Crystal, Space group, Case, Method, Remark, Result
am-InGaZnO4, -, "O atom (bonded to 1 In, 1 Ga and 2 Zn; 3.92 Å from the defect) at an O vacancy holding one H (charge +1; as H on metal; the missing O was bonded to 1 In, 2 Ga and 1 Zn; nearest metals Zn at 2.0 Å, Ga at 2.2 Å, In at 2.3 Å, Zn at 3.3 Å and Ga at 3.4 Å)", HSE06 on r2SCAN geometries, such values missed their lab check; a learned potential made the glass; includes a lasting rearrangement of the glass, nuclear quadrupole coupling constant C_Q of ¹⁷O 2.04 MHz
"cerium-doped Hf0.5Zr0.5O2, antipolar orthorhombic phase (Pbca), dopant concentration 6.25% of cation sites", -, "coherent with the (111) plane of the polar phase at +1% biaxial strain, in its own most stable orientation, one SQS supercell (Hf15Zr15Ce2O64)", r2SCAN+rVV10, -, effective coordination number of O 3.4; average bond length of O 2.156 Å
the aqueous cleavage of the V-O bond of VO(OH)2-OVO(OH)2 (a cluster model of V2O5) by HF2⁻, -, "3 further explicit waters, etchant at 1 mol/L, a path on which the metal first binds the new group", ωB97M-V/SMD//B3LYP-D4, "this method missed its lab check; includes the metal's uptake of water; the metal may hold too few waters; forms with a further bridge, which can be much lower, were left out", "Gibbs free energy of association of the separated reactants into the reactant complex at 25 °C 15.4 kJ mol⁻¹; ΔG at 25 °C from the separated reactants to the first transition state (V–F bond formation with hydrogen transfer) 42.6 kJ mol⁻¹; relative free energy ΔG of IM1 at 25 °C (bond still intact, new ligand other than water at the metal centre, separated reactants taken as zero) -1.6 kJ mol⁻¹; G(TS2) − G(separated reactants) for the V–F bond-forming and H-transfer step at 25 °C 15.2 kJ mol⁻¹; G(INT2) − G(separated reactants) at 25 °C (bond intact, new non-aqua ligand on the metal) 10.3 kJ mol⁻¹; Gibbs free energy of TS3 (V-O bond cleavage) relative to the separated reactants at 25 °C 17.5 kJ mol⁻¹"
monoclinic zirconium oxide, "P21/c, #14", "native zirconium interstitial (Zr_i), q = -1, S = 1/2, approximately C1 symmetry", HSE06, -, summed spin population Σρ(O) 0.25 electrons; summed spin population Σρ(Zr) 0.75 electrons
α-gallium(III) nitride, -, "vacancy–fluorine defect pair (Vac_Ga–F_N), charge 0, spin 1/2, about C1 symmetry, nucleus: N with 4 Ga at 1.95 to 1.96 Å, 2.98 Å from the atom with the most spin", r2SCAN on HSE06 geometries, -, ¹⁴N NQCC 0.10 MHz; N↑ − N↓ in the atom's Voronoi cell 0.041 electrons
otherwise H-covered (000-1) surface of 4H-SiC, -, "reaction NH2* → NH* + H* (decomposition of an adsorbed fragment; the group's H moves to a surface C atom that is two bonds from its site) at two neighbouring top atoms (C-NH2 and bare C), slab model with a 0.98 nm² lateral cell", HSE06-D3(BJ)//r2SCAN+rVV10 with a ωB97M-V cluster correction, r2SCAN+rVV10 missed its lab check on barriers, activation energy barrier (Ea) 1.46 eV; reverse barrier 1.82 eV
polar orthorhombic (Pca21) HfO2 with Mn on 3.12% of the cation sites and compensating vacancies on 1.56% of the O sites, -, "stress-free, one quasi-random Hf31MnO63 cell, lowest unconstrained path found for polarization reversal in 32 formula units", r2SCAN+rVV10, -, volume per cation site (TS) 32.88 Å³; computed energy band gap (at the transition state) 2.24 eV
amorphous Si2N2O, -, "one N2 molecule, at one cell's bottleneck, in a ring of 6 Si, 5 N and 1 O atoms, centred 1.88 Å from the nearest atom of the undisturbed glass, closest contact N to O 2.18 Å", r2SCAN+rVV10, "not checked against measurements; a learned potential made the glass; for the intact gas, which may also react with the glass", "percolation barrier for permeation through the glass, measured from the free gas 3.22 eV; energy barrier for diffusion along the easiest path through the glass (highest point minus lowest-energy site) 3.56 eV; ZPE-corrected minus uncorrected permeation barrier 0.07 eV"